DFT results

## Ce₄ON₃ [Cmmm, no. 65]
r2SCAN meta-GGA results
nearest neighbours (Ce–N): 2.52 Å
nearest neighbours (Ce–O): 2.55 Å

## Ag₆TeS₂ [C2/m, no. 12]
r2SCAN+rVV10 results
remark: elastically unstable
elastic constant (C46): 4.5 GPa

## Y₃ScTe₄ [Cmmm, no. 65]
r2SCAN+rVV10 results
unscreened plasma energy of free electrons: 5.21 eV
lowest plasmon: 16.10 eV
plasmonic quality −ε1/ε2 at 633 nm: 0.69
sunlight absorbed by an opaque piece: 44 %
daylight through a 10 nm film: 78 %
width of hyperbolic range: 0.00 eV

## V₂CoIr [P4/mmm, no. 123]
r2SCAN meta-GGA results
electrons per atom (filled shells, V 3d): 3.9
band centre from the Fermi level (filled shells, V 3d): -2.06 eV
electrons per atom (filled shells, Co 3d): 7.8
band centre from the Fermi level (filled shells, Co 3d): -2.02 eV
electrons per atom (filled shells, Ir 5d): 7.9
band centre from the Fermi level (filled shells, Ir 5d): -3.77 eV

## PdF2 [P21/c]
r2SCAN meta-GGA results
magnetic moment: 0.0 μB/atom

## Y₃AuSe₂ [Immm, no. 71]
r2SCAN+rVV10 results
absorption of a small sphere in water (400 to 700 nm): 22 μm²/μm³
absorption of a small sphere in water (700 to 1350 nm): 11 μm²/μm³

## ZrSiTe [P4/nmm, no. 129]
r2SCAN+rVV10 results
permittivity at 633 nm (ε1): 9.8
permittivity at 633 nm (ε2): 10

## WMo₅ [Cmmm, no. 65]
r2SCAN meta-GGA results
states at the Fermi level per eV per atom of its element (W 5d): 0.33
states at the Fermi level per eV per atom of its element (Mo 4d): 0.46

## IrPtB [Fdd2, no. 43]
r2SCAN meta-GGA results
permittivity at 633 nm (ε1): -1.0
permittivity at 633 nm (ε2): 18

## ordered YMg₀.₇₅Zn₀.₂₅ [P4/mmm, no. 123]
r2SCAN meta-GGA results
interband ε2 (0.5 eV): 50
interband ε2 (0.75 eV): 25
interband ε2 (1 eV): 21
interband ε2 (1.25 eV): 22
interband ε2 (1.5 eV): 22
interband ε2 (2 eV): 16

## Pr5Ru2O12 [C2/m]
r2SCAN meta-GGA results
electrons per atom (filled shells, Pr 5d): 1.2
band centre from the valence band top (filled shells, Pr 5d): -2.89 eV
electrons per atom (filled shells, Ru 4d): 5.7
band centre from the valence band top (filled shells, Ru 4d): -3.78 eV
electrons per atom (filled shells, O 2p): 4.9
band centre from the valence band top (filled shells, O 2p): -2.72 eV

## Pt₈In₂P [P4/mmm, no. 123]
r2SCAN meta-GGA results
states at Fermi level with spin-orbit coupling: 0.38 per eV per atom

## PbUV₂O₉ [P2₁/c, no. 14]
r2SCAN meta-GGA results
electrons per atom (filled shells, Pb 6s): 1.9
band centre from the valence band top (filled shells, Pb 6s): -4.79 eV
electrons per atom (filled shells, Pb 6p): 0.8
band centre from the valence band top (filled shells, Pb 6p): -3.07 eV
electrons per atom (filled shells, U 6d): 1.6
band centre from the valence band top (filled shells, U 6d): -3.29 eV

## Ca₂PbAlF₉ [P1̄, no. 2]
r2SCAN+rVV10 results
nearest neighbours (Al–F): 1.79 Å
nearest neighbours (Ca–F): 2.26 Å
nearest neighbours (Pb–F): 2.33 Å

## Ba₂ZnPtO₆ [Fm3̄m, no. 225]
r2SCAN meta-GGA results
interband ε2 (0.5 eV): 3.4
interband ε2 (0.75 eV): 7.1
interband ε2 (1 eV): 4.4
interband ε2 (1.25 eV): 3.1
interband ε2 (1.5 eV): 5.0
interband ε2 (2 eV): 3.5

## CsRb₂Cu₂Cl₆ [C2/m, no. 12]
r2SCAN+U+rVV10 results
electrons per atom (filled shells, Cs 5p): 6.0
band centre from the Fermi level (filled shells, Cs 5p): -7.26 eV
electrons per atom (filled shells, Rb 4p): 6.0
band centre from the Fermi level (filled shells, Rb 4p): -10.04 eV
electrons per atom (filled shells, Cu 3d): 9.6
band centre from the Fermi level (filled shells, Cu 3d): -2.66 eV

## cubic perovskite CsEuF₃, Mössbauer hyperfine parameters of 151Eu
r2SCAN meta-GGA results
isomer shift against EuF3 (Eu): -14.1 mm/s
quadrupole coupling (Eu): 0.00 mm/s

## Tl₅SbS₆ [C2/m, no. 12]
r2SCAN+rVV10 results
mean Bader basin volume (Tl): 24.9 Å³
mean Bader basin volume (Sb): 20.2 Å³
mean Bader basin volume (S): 25.8 Å³

## KAuPaTe₃ [Cmcm, no. 63]
r2SCAN+rVV10 shifted to the HSE06 gap results
calculated onset above band gap: 0.13 eV
onset of direct absorption at 10 per μm: 2.84 eV
direct absorption at 589 nm: 2.3 per μm
efficiency of an ideal solar cell 0.5 μm thick by direct absorption: 21.5 %

## half-Heusler TiRhBi
HSE06 hybrid DFT results
calculated band gap: 1.3 eV

## Ti3ZnAl2 [Cmmm]
r2SCAN meta-GGA results
mean Bader basin volume (Ti): 12.7 Å³
mean Bader basin volume (Zn): 19.9 Å³
mean Bader basin volume (Al): 18.9 Å³

## ScAu₂Ga [P6₃/mmc, no. 194]
r2SCAN meta-GGA results
wavelength (dip in reflectance): 580 nm
reflectance (dip in reflectance): 43 %

## Ba2Pd6GaSb [R-3m]
r2SCAN meta-GGA results
permittivity at 633 nm (ε1): 3.4
permittivity at 633 nm (ε2): 16

## Mg2Fe3Sb [R-3m]
r2SCAN meta-GGA results
bulk modulus: 92 GPa